Calculated properties

PW91 gives IrNiSi4 (#166) (at 2.5 GPa) a density of states within about 0.2 eV of the Fermi level of 0.218 states/eV per atom.
DFT (LDA) gives GeSb2Te7Y2 (#156) a mean electron mass of 0.40 m_e.